DFT results

crystal; symmetry; case; method; remark; energy change ΔE on forming the pair from isolated defects [eV]
Fe4 Ru1 Si7; Amm2, no. 38; well-separated dopants; DFT (LDA); doubtful: it includes the strain energy of another functional's geometry; 0.302
Si27PC4; P1; close pair; MACE-MPA-0 (machine-learned potential); -; 0.335